DFT results

When Cu₃Ru₂NiCo (space group Imm2, orthorhombic) is calculated with PET-OMat-S (machine-learned potential), the G_Hill is 73.96 GPa, the Young's modulus (Voigt–Reuss–Hill average) is 194.8 GPa, the ω_max(Γ) of the simulation cell is 249.4 cm^-1, the energy of mixing ΔE_mix (reference states: CoNi₃Cu₃ and CoRu₃Cu₃, both in space group Imm2) is 40.45 meV/atom, the Hill-averaged Poisson ratio is 0.317 and the polycrystalline P-wave velocity is 5.264 km s⁻¹. When SnSeO₅ (space group C2/c, monoclinic) is calculated with MACE-MPA-0 (machine-learned potential), the G_Hill is 25.76 GPa, the Young's modulus (Voigt–Reuss–Hill average) is 66.41 GPa, the ω_max(Γ) of the simulation cell is 835.4 cm^-1, the Hill-averaged Poisson ratio is 0.289, the polycrystalline P-wave velocity is 4.478 km s⁻¹ and the polycrystalline shear wave velocity is 2.441 km s⁻¹. When SnCa₃Se₄ (space group Pm3̄m, cubic) is calculated with vdW-DF3-opt2, the G_Hill is 32.29 GPa, the Young's modulus (Voigt–Reuss–Hill average) is 80.53 GPa, the ω_max(Γ) of the simulation cell is 189.4 cm^-1, the Hill-averaged Poisson ratio is 0.247, the polycrystalline P-wave velocity is 4.649 km s⁻¹ and the polycrystalline shear wave velocity is 2.695 km s⁻¹. When Ag4Ni5 (space group C2/m) is calculated with PET-OMat-S (machine-learned potential), the G_Hill is 35.05 GPa, the Young's modulus (Voigt–Reuss–Hill average) is 96.28 GPa, the ω_max(Γ) of the simulation cell is 266.9 cm^-1, the Hill-averaged Poisson ratio is 0.373, the polycrystalline P-wave velocity is 4.238 km s⁻¹ and the polycrystalline shear wave velocity is 1.905 km s⁻¹. We ran PET-OMat-S (machine-learned potential) on Si₈Ge₃C₃Sn₂ (space group Pm, monoclinic) and found that its G_Hill is 50.63 GPa, its Young's modulus (Voigt–Reuss–Hill average) is 127.9 GPa, its ω_max(Γ) of the simulation cell is 631.5 cm^-1, its energy of mixing ΔE_mix (reference states: Si₄C₃Sn and Si₄Ge₃Sn, both in space group R3m) is 152.1 meV/atom, its Hill-averaged Poisson ratio is 0.263 and its hardness (Vickers, empirical estimate) is 7.646 GPa. We ran SevenNet-l3i5 (machine-learned potential) on Al₄GaNAs₄ (space group Cm, monoclinic) and found that its G_Hill is 31.35 GPa, its Young's modulus (Voigt–Reuss–Hill average) is 82.61 GPa and its Hill-averaged Poisson ratio is 0.318. We ran MACE-MPA-0 (machine-learned potential) on AuPt (space group P4/mmm, tetragonal) and found that its G_Hill is 39.06 GPa, its Young's modulus (Voigt–Reuss–Hill average) is 109.1 GPa, its Hill-averaged Poisson ratio is 0.396, its polycrystalline P-wave velocity is 3.419 km s⁻¹, its polycrystalline shear wave velocity is 1.418 km s⁻¹ and its θ_D^el is 186.7 K. We ran PET-OMAD-S (machine-learned potential) on Ag₂CaLi₂As₂ (space group R3̄m, rhombohedral) and found that its G_Hill is 27.27 GPa, its Young's modulus (Voigt–Reuss–Hill average) is 70.04 GPa, its elastic stiffness coefficient c11 is 122.6 GPa, its elastic stiffness coefficient c12 is 52.94 GPa, its elastic stiffness coefficient c13 is 18.18 GPa and its elastic stiffness coefficient c33 is 83.45 GPa. When spinel In₂CdO₄ is calculated with HSE06, the G_Hill is 51.85 GPa, the Young's modulus (Voigt–Reuss–Hill average) is 139.3 GPa, the elastic stiffness coefficient c11 is 193.8 GPa, the elastic stiffness coefficient c12 is 125.2 GPa, the elastic stiffness coefficient c44 is 68.45 GPa and the Hill-averaged Poisson ratio is 0.343. When In5PAs4 (space group Imm2) is calculated with SevenNet-0 (machine-learned potential), the G_Hill is 18.21 GPa, the Young's modulus (Voigt–Reuss–Hill average) is 47.95 GPa, the Hill-averaged Poisson ratio is 0.317, the hardness (Vickers, empirical estimate) is 2.749 GPa, the polycrystalline P-wave velocity is 3.613 km s⁻¹ and the polycrystalline shear wave velocity is 1.870 km s⁻¹. When SnSi6C7 (space group R3) is calculated with PBEsol, the G_Hill is 166.1 GPa, the Young's modulus (Voigt–Reuss–Hill average) is 393.2 GPa, the elastic stiffness coefficient c11 is 459.1 GPa and the elastic stiffness coefficient c12 is 96.92 GPa. When Zn₆Cu₅Pd (space group Cmmm, orthorhombic) is calculated with PET-MAD-S 1.6 (machine-learned potential), the G_Hill is 27.68 GPa, the Young's modulus (Voigt–Reuss–Hill average) is 77.02 GPa, the Hill-averaged Poisson ratio is 0.391, the polycrystalline P-wave velocity is 4.181 km s⁻¹, the polycrystalline shear wave velocity is 1.768 km s⁻¹ and the θ_D^el is 254.7 K. When ThBaSb₂ (space group R3̄m, rhombohedral) is calculated with MACE-MPA-0 (machine-learned potential), the G_Hill is 27.48 GPa, the Young's modulus (Voigt–Reuss–Hill average) is 68.70 GPa, the elastic stiffness coefficient c11 is 79.02 GPa, the elastic stiffness coefficient c12 is 22.84 GPa, the elastic stiffness coefficient c13 is 33.73 GPa and the elastic stiffness coefficient c33 is 74.35 GPa. When MnTaTi₄ (space group C2/m, monoclinic) is calculated with PET-OMat-S (machine-learned potential), the G_Hill is 54.95 GPa, the Young's modulus (Voigt–Reuss–Hill average) is 145.8 GPa, the Hill-averaged Poisson ratio is 0.327, the polycrystalline P-wave velocity is 5.374 km s⁻¹, the polycrystalline shear wave velocity is 2.725 km s⁻¹ and the θ_D^el is 361.0 K. We ran MACE-MPA-0 (machine-learned potential) on TaTeSe₃ (space group Ama2, orthorhombic) and found that its G_Hill is 23.47 GPa, its Young's modulus (Voigt–Reuss–Hill average) is 56.08 GPa, its ω_max(Γ) of the simulation cell is 201.9 cm^-1, its energy of mixing ΔE_mix (reference states: TaTe₄ and TaSe₄, both in space group P4/mcc) is 3.922 meV/atom, its Hill-averaged Poisson ratio is 0.195 and its polycrystalline P-wave velocity is 2.918 km s⁻¹. We ran MACE-MPA-0 (machine-learned potential) on Ti8Ta4Co3Ni (space group I4/mmm) and found that its G_Hill is 32.37 GPa, its Young's modulus (Voigt–Reuss–Hill average) is 90.90 GPa, its ω_max(Γ) of the simulation cell is 248.0 cm^-1, its energy of mixing ΔE_mix (reference states: Ti₂TaNi and Ti₂TaCo, both in space group P4/mmm) is 1.708 meV/atom, its Hill-averaged Poisson ratio is 0.404 and its polycrystalline P-wave velocity is 4.709 km s⁻¹.